Simulation summary

compound; case; method; remark; result
anatase TiO₂ (I41/amd) doped with Ce on 1.56% of the Ti sites (4.6×10²⁰ cm⁻³); periodic array of neutral dopants, at the undoped r2SCAN lattice, no spin-orbit coupling; TASK on r²SCAN geometries; not checked against measurements; "shift on doping of the lowest level into which the valence band edge splits -0.106 eV; spectral weight of the lowest level into which the valence band edge splits 9 %; shift on doping of the second-lowest level into which the valence band edge splits 0.010 eV; spectral weight of the second-lowest level into which the valence band edge splits 87 %"
Si (Fd-3m) with Cd on 1.56% of the Si sites (7.7×10²⁰ cm⁻³); periodic array of neutral dopants, at the undoped r2SCAN lattice, no spin-orbit coupling; r2SCAN meta-GGA; "not checked against measurements; its carriers are neither clearly free nor bound; the valence band edge is ill-defined"; "shift on doping of the lowest level into which the valence band edge splits (minority spin) -0.391 eV; spectral weight of the lowest level into which the valence band edge splits (minority spin) 44 %; shift on doping of the second-lowest level into which the valence band edge splits (minority spin) 0.512 eV; spectral weight of the second-lowest level into which the valence band edge splits (minority spin) 53 %"
InAs (F-43m) with Sn replacing 1.56% of the As atoms (2.8×10²⁰ cm⁻³); periodic array of neutral dopants, at the undoped r2SCAN+rVV10 lattice, no spin-orbit coupling; r2SCAN meta-GGA; "not checked against measurements; its carriers are neither clearly free nor bound; the valence band edge is ill-defined"; "shift on doping of the lowest level into which the valence band edge splits -0.226 eV; spectral weight of the lowest level into which the valence band edge splits 28 %; shift on doping of the second-lowest level into which the valence band edge splits 0.147 eV; spectral weight of the second-lowest level into which the valence band edge splits 71 %"
3C-SiC:Pb (F-43m, [Pb] = 3.0×10²¹ cm⁻³, 6.25% of C sites); periodic array of neutral dopants, at the undoped r2SCAN lattice, no spin-orbit coupling; TASK on r²SCAN geometries; "not checked against measurements; the doped cell is a semimetal; the valence band edge is ill-defined"; "shift on doping of the lowest level into which the valence band edge splits -0.636 eV; spectral weight of the lowest level into which the valence band edge splits 60 %; shift on doping of the second-lowest level into which the valence band edge splits 1.502 eV; spectral weight of the second-lowest level into which the valence band edge splits 32 %"
Zn₂SnO₄ (P₄₁₂₂) doped to 1.5×10²¹ cm⁻³ with Hf on the Zn sublattice (6.25% of sites); periodic array of neutral dopants, site beside 6 O, at the undoped r2SCAN lattice, site symmetry 2, no spin-orbit coupling; TASK on r²SCAN geometries; "not checked against measurements; another form is close in energy, and other methods may prefer it"; "shift on doping of the lowest level into which the valence band edge splits -0.453 eV; spectral weight of the lowest level into which the valence band edge splits 11 %; shift on doping of the second-lowest level into which the valence band edge splits -0.118 eV; spectral weight of the second-lowest level into which the valence band edge splits 45 %; shift on doping of the third-lowest level into which the valence band edge splits 0.038 eV; spectral weight of the third-lowest level into which the valence band edge splits 28 %"
diamond (Fd-3m) with Sn on 1.56% of the C sites (2.8×10²¹ cm⁻³); periodic array of neutral dopants, at the undoped r2SCAN lattice, no spin-orbit coupling; r2SCAN meta-GGA; not checked against measurements; "shift on doping of the lowest level into which the valence band edge splits -1.062 eV; spectral weight of the lowest level into which the valence band edge splits 31 %; shift on doping of the second-lowest level into which the valence band edge splits 0.537 eV; spectral weight of the second-lowest level into which the valence band edge splits 64 %"
ZnO (P63mc) at a doping level of 1.2×10²¹ cm⁻³ (2.78% substitution of Zn by Mn); periodic array of neutral dopants, at the undoped r2SCAN lattice, no spin-orbit coupling; LAK on r²SCAN geometries; not checked against measurements; "shift on doping of the lowest level into which the valence band edge splits (majority spin) -0.077 eV; spectral weight of the lowest level into which the valence band edge splits (majority spin) 81 %; shift on doping of the second-lowest level into which the valence band edge splits (majority spin) 0.891 eV; spectral weight of the second-lowest level into which the valence band edge splits (majority spin) 15 %"